First-principles data

When gaseous SnH3(SiH3) (name: trihydrido(silyl)tin) is calculated with ωB97M-V//ωB97X-D3(BJ), the Si(3p) character of the hole left by vertical ionisation is 37 %, the Sn(5p) character of the hole left by vertical ionisation is 33 %, the H(1s) character of the hole left by vertical ionisation is 23 %, the hole-orbital weight outside the occupied free-atom shells (vertical ionization) is 5 % and the r.m.s. radius of the orbital that loses an electron on vertical ionisation is 1.9 Å.